DFT results

Task: estimate the ωB97M-V/SMD//B3LYP-D4 with no outer waters result for [Co(C₃H₄N₂)₂(H₂O)₄]²⁺(aq) (octahedral, quartet, ligand bound by 2 ring N, protonated at ring N ×2; ligand, in any protonation state: pyrazole).
Answer: IAO-derived charge on the cobalt atom 1.40 e, mean intrinsic atomic orbital charge per pyrazole ligand 0.12 e, average IAO charge per water ligand 0.09 e, IAO charge on the most positive H 0.434 e and N_α − N_β on Co 2.78

Task: estimate the DFT (r2SCAN) result for the point defect Irᵢ in diamond cubic Si (Fd3̄m, No. 227) (spin-polarized, total moment 1 μB at charge state 0 and 0 μB at charge state -1) (remark: such values missed their lab check).
Answer: E_rel (q = 0, from the q = -1 geometry) 0.13 eV, S_HR in charge state 0, from the geometry of charge state -1 13, effective vibrational energy ħΩ of the charge 0 state along the 0/-1 configuration coordinate 10 meV, E_rel (q = -1, from the q = 0 geometry) 0.16 eV, S_HR in charge state -1, from the geometry of charge state 0 17 and effective vibrational energy ħΩ of the charge -1 state along the 0/-1 configuration coordinate 10 meV

Task: estimate the DFT (r2SCAN) result for a Zn atom (bonded to 4 O at 1.96 to 2.03 Å) (the lower in coupling of 2 such) in a-Ga-Zn-O (cation ratio Ga:Zn = 1:5) (defect-free, melt-quenched sample 1) (remark: such values missed their lab check; a learned potential made the glass).
Answer: ⁶⁷Zn C_Q -17.3 MHz and asymmetry parameter of the nuclear quadrupole interaction 0.75

Task: estimate the HSE06 on r²SCAN geometries result for an O atom (bonded to 1 Ga and 3 Zn at 1.84 to 2.16 Å) in InGaZnO₄ in a low-density amorphous state at 4.75 g/cm³ (defect-free, melt-quenched sample 1) (remark: such values missed their lab check; a learned potential made the glass).
Answer: ¹⁷O quadrupole coupling constant (C_Q) 3.35 MHz

Task: estimate the HSE06 ΔSCF on r²SCAN geometries result for the N_As–As_Ga complex in cubic GaAs (charge 0, atom: As with 3 As at 2.49 Å and 1 N at 3.00 Å, part of the defect) (remark: such values missed their lab check; one k-point can split like atoms by about 0.3 eV).
Answer: As 3d core-level shift relative to the perfect crystal 1.05 eV

Q: What does r²SCAN ΔSCF on r²SCAN+rVV10 geometries give for a surface O atom (bonded to 2 Zr, and to Hf of the adsorbate; 0.1 Å above the adsorbate-free surface's top heavy atom) beside intact adsorbed Hf(NEtMe)4 on bare monoclinic ZrO2(-111) (coverage 0.75 per nm²) (remark: its lab check passed, but had no case like this)?
A: The O 1s XPS peak position on a binding-energy scale zeroed at the adsorbate-free surface's vacuum level and calibrated with one measured line is 534.58 eV, the O 1s BE shift from the substrate signal is -0.57 eV, the initial-state term of ΔE_B(O 1s) relative to the substrate line is -0.60 eV and the final-state (screening) contribution to the O 1s binding energy shift from the substrate line is 0.03 eV.

Task: estimate the DFT (r2SCAN) result for the Σ13 (510)[001] symmetric tilt grain boundary in bcc Nb (remark: this method missed its lab check).
Answer: grain boundary energy 1.105 J/m^2 and excess volume per unit area 0.14 Å

Task: estimate the ωB97M-V/SMD//B3LYP-D4 result for the aqueous cleavage of the In-O bond of In(OH)2(H2O)-OSn(OH)3 (a cluster model of an oxide of In, Ga, Zn or Sn, such as IGZO or ITO) by OH⁻ (1 M etchant, +3 explicit H2O, hydrolytic cleavage) (remark: this method missed its lab check; includes the metal's uptake of water; the metal may hold too few waters; forms with a further bridge, which can be much lower, were left out).
Answer: ΔG_RC relative to isolated reactants (T = 25 °C) -125.8 kJ/mol, ΔG‡ (In–O cleavage, 25 °C, vs. separated reactants) -84.9 kJ/mol and free energy of the product complex with respect to the isolated reactants at 25 °C -94.6 kJ/mol